Calculated properties

Calculations on an O atom (bonded to 1 In and 3 Zn at 1.94 to 2.13 Å) in amorphous In-Zn mixed oxide with a molar In-to-Zn ratio of 1:5 (defect-free, melt-quenched sample 4) with r2SCAN (remark: such values missed their lab check; a learned potential made the glass) yield an electric quadrupole coupling constant C_Q of the O-17 nucleus of 1.75 MHz and an EFG tensor asymmetry of 0.78. With HSE06 on r2SCAN geometries, we obtain for an O atom (bonded to 2 In and 1 Zn; to 3 In and 1 Zn without the defect; 3.14 Å from the defect) at interstitial H (charge -1; as a hydroxyl; nearest metals In at 2.4 Å, Zn at 2.5 Å, In at 2.7 Å, In at 2.9 Å and In at 2.9 Å) in amorphous In-Zn mixed oxide with a molar In-to-Zn ratio of 5:1 (remark: such values missed their lab check; a learned potential made the glass; it may ionize in a larger cell; metals trap two of the electrons, and in HSE06 such forms are almost never as stable as charge +1) an electric quadrupole coupling constant C_Q of the O-17 nucleus of 3.72 MHz. Calculations on an O atom (bonded to 1 In, 1 Ga and 1 Zn; 2.93 Å from the defect) at interstitial H (charge -1; as a hydroxyl; nearest metals Ga at 2.5 Å, Zn at 2.6 Å, Zn at 2.6 Å, Zn at 2.9 Å and Ga at 2.9 Å) in amorphous In-Ga-Zn-O (In:Ga:Zn = 1:1:4) with HSE06 on r2SCAN geometries (remark: such values missed their lab check; a learned potential made the glass; it may ionize in a larger cell; metals trap two of the electrons, and in HSE06 such forms are almost never as stable as charge +1) yield an electric quadrupole coupling constant C_Q of the O-17 nucleus of 5.62 MHz. Calculations on an O atom (bonded to 3 In; to 3 In and 1 Zn without the defect; 3.74 Å from the defect) at interstitial H (charge -1; as H on metal; nearest metals Zn at 1.6 Å, Zn at 1.7 Å, In at 2.9 Å, In at 3.3 Å and Zn at 3.6 Å) in amorphous In-Zn oxide (In:Zn = 2:1) with r2SCAN (remark: such values missed their lab check; a learned potential made the glass; usually not the lowest form at this charge; includes a lasting rearrangement of the glass) yield an electric quadrupole coupling constant C_Q of the O-17 nucleus of 5.27 MHz and an EFG tensor asymmetry of 0.39. Calculations on an O atom (bonded to 3 Ga; 3.44 Å from the defect) at an O vacancy (charge 0; the missing O was bonded to 3 Ga; nearest metals Ga at 1.4 Å, Ga at 1.6 Å, Ga at 2.6 Å, Ga at 3.3 Å and Ga at 3.3 Å) in amorphous Ga-Zn mixed oxide with a molar Ga-to-Zn ratio of 5:1 with HSE06 on r2SCAN geometries (remark: such values missed their lab check; a learned potential made the glass; includes a lasting rearrangement of the glass) yield an electric quadrupole coupling constant C_Q of the O-17 nucleus of 4.36 MHz. With LAK on r2SCAN geometries, we obtain for an O atom (bonded to 1 In, 1 Ga and 1 Zn; 3.84 Å from the defect) at an O vacancy (charge 0; the missing O was bonded to 1 Ga and 3 Zn; nearest metals Zn at 1.4 Å, Ga at 1.6 Å, Zn at 2.4 Å, Zn at 2.6 Å and Zn at 3.3 Å) in amorphous In-Ga-Zn oxide (In:Ga:Zn = 1:3:6) (remark: such values missed their lab check; a learned potential made the glass; includes a lasting rearrangement of the glass) an electric quadrupole coupling constant C_Q of the O-17 nucleus of 3.39 MHz. Calculations on an O atom (bonded to 1 In, 1 Ga and 1 Zn; 3.92 Å from the defect) at an O vacancy (charge 0; the missing O was bonded to 1 In and 2 Ga; nearest metals Ga at 1.6 Å, Ga at 1.6 Å, In at 2.9 Å, Ga at 3.1 Å and Zn at 3.1 Å) in amorphous In-Ga-Zn oxide (In:Ga:Zn = 1:2:1) with r2SCAN (remark: such values missed their lab check; a learned potential made the glass) yield an electric quadrupole coupling constant C_Q of the O-17 nucleus of -4.83 MHz and an EFG tensor asymmetry of 0.44. With r2SCAN, we obtain for an O atom (bonded to 1 In and 3 Zn at 1.93 to 2.21 Å) in amorphous In-Ga-Zn-O (In:Ga:Zn = 2:1:3) (defect-free, melt-quenched sample 6) (remark: such values missed their lab check; a learned potential made the glass) an electric quadrupole coupling constant C_Q of the O-17 nucleus of 3.86 MHz and an EFG tensor asymmetry of 0.64.